| Compound | Case | Method | Remark | Result |
|---|---|---|---|---|
| adsorbed SiH3 on the Si-terminated tetragonal-phase WSi2(112) slab with a preadsorbed CO coverage of 9.6 nm⁻² | slab area 1.24 × 10⁻¹⁴ cm² per cell | rev-vdW-DF2 | the surface itself rearranges; the layer rearranges into a lower form than its reference; an adsorbed state may be short-lived; the layer has a lower arrangement that the search missed; the search may have missed a lower arrangement of the layer; may include a further rebuilding of the surface; the layer is metastable | minimum Si(ads)-Si(surf) bond distance 2.39 Å; adsorbate Si–H bond length 1.49 Å |
| SiH2CH3* on Co/Si-terminated CoSi(100) with Si* preadsorbed at 13.7 nm⁻² | slab area 1.17 × 10⁻¹⁴ cm² per cell | rev-vdW-DF2 | - | minimum Si(ads)-Si(surf) bond distance 2.35 Å; adsorbate C–H bond length 1.10 Å; adsorbate C–Si bond length 1.88 Å; adsorbate Si–H bond length 1.50 Å |
| SiBrI2 adsorbate on Mo5Si3(110), Si-terminated | - | rev-vdW-DF2 | - | minimum Si(ads)-Si(surf) bond distance 2.52 Å; smallest bond length between I of the adsorbate and Mo of the surface 2.81 Å; adsorbate Br–Si bond length 2.38 Å; adsorbate Si–I bond length 2.89 Å |
| adsorbed cyclo[C(CH3)(SiH3)CHCHCHCH] on Si-terminated ZrSi2(021) (lattice setting c < a < b) | - | rev-vdW-DF2 | - | minimum Si(ads)-Si(surf) bond distance 2.54 Å; smallest bond length between Si of the adsorbate and Zr of the surface 2.90 Å; smallest bond length between H of the adsorbate and Zr of the surface 2.00 Å; smallest bond length between C of the adsorbate and Si of the surface 1.97 Å; smallest bond length between C of the adsorbate and Zr of the surface 2.73 Å; largest C-C bond length inside the adsorbate 1.55 Å |
| SiH3SiHSiH3 adsorbed on Si-terminated TaSi2(10-12) precovered with 15.7 F per nm² | slab area 1.53 × 10⁻¹⁴ cm² per cell | rev-vdW-DF2 | the surface itself rearranges; the layer rearranges into a lower form than its reference; the search may have missed a lower arrangement of the layer; may include a further rebuilding of the surface | minimum Si(ads)-Si(surf) bond distance 2.37 Å; largest Si-H bond length inside the adsorbate 1.50 Å; d(Si–Si) in the adsorbate 2.36 Å |
| SiH2Cl on Si-terminated tetragonal MoSi2(112) with 16.9 preadsorbed F atoms per nm² | slab area 1.24 × 10⁻¹⁴ cm² per cell | rev-vdW-DF2 | the surface itself rearranges; the layer rearranges into a higher form than its reference, and a lower one may exist; the layer has a lower arrangement that the search missed; may include a further rebuilding of the surface | minimum Si(ads)-Si(surf) bond distance 2.39 Å; adsorbate Si–H bond length 1.49 Å; adsorbate Si–Cl bond length 2.05 Å |
| SiH2I adsorbed on the Ni/Si-terminated (111) surface of NiSi precovered with 1.3 iPr-amd per nm² | 1.54 nm² cell, iPr-amd: N,N'-diisopropylacetamidinate | rev-vdW-DF2 | - | minimum Si(ads)-Si(surf) bond distance 2.33 Å; adsorbate Si–H bond length 1.49 Å; adsorbate Si–I bond length 2.51 Å |
| SiH3 on Si-precovered (8.9 nm⁻²), Si-terminated Mo3Si(110) | slab area 1.35 × 10⁻¹⁴ cm² per cell | rev-vdW-DF2 | - | minimum Si(ads)-Si(surf) bond distance 2.34 Å; adsorbate Si–H bond length 1.49 Å |